Formula & Symmetry & Method & Remark & Formation enthalpy [eV per atom] \\
\hline
Cd$_{2}$LuSbO$_{6}$ & C2/m & MACE-MPA-0 (machine-learned potential) & - & -2.04 \\
NbIr$_{3}$ & P6$_{3}$/mmc & rSCAN & doubtful: it includes the strain energy of another functional's geometry & -0.65 \\
Ta6CrOsRu4 & Immm & AM05 & doubtful: it includes the strain energy of another functional's geometry & -0.27 \\
Cs4MgCdPb2 & C2/m & SOGGA & - & -0.12 \\
ScBi$_{2}$S$_{4}$ & R$\bar{3}$m & DFT (LDA) & doubtful: it includes the strain energy of another functional's geometry & -0.94 \\
Sc$_{5}$RhZn$_{4}$ & P4/mmm & vdW-DF-C09 & doubtful: it includes the strain energy of another functional's geometry & -0.55 \\
Au$_{2}$AgCu$_{2}$Zn$_{2}$ & C2/m & PET-OMat-S (machine-learned potential) & - & -0.10 \\
ZrCo$_{5}$ & P6/mmm & WC & doubtful: it includes the strain energy of another functional's geometry & -0.13 \\
Ca$_{2}$LaGaCu$_{2}$Se$_{6}$ & Pm & DFT-r2SCAN & - & -1.32 \\
Ga$_{7}$P$_{5}$Sb$_{2}$ & R3m & OFR2 & - & -0.32 \\
Ni$_{6}$AgAl$_{2}$ & Fmmm & DFT-HSE06 & doubtful: it relaxed to a cell whose proportions differ from the given one's by over 8% & -0.13 \\
Ir$_{7}$Ag & Fmm2 & PET-OMat-S (machine-learned potential) & - & 0.23 \\
Zr$_{3}$CoPd$_{2}$Ge$_{3}$ & Amm2 & DFT-PBEsol & - & -0.86 \\
Ta2Co3Al & P4/mmm & PET-OMat-S (machine-learned potential) & - & -0.30 \\
HfReIr2Co2Al2 & P-4m2 & DFT-r2SCAN & doubtful: it includes the strain energy of another functional's geometry & -0.48 \\
MgSnCSe & Amm2 & MACE-MPA-0 (machine-learned potential) & - & 0.03 \\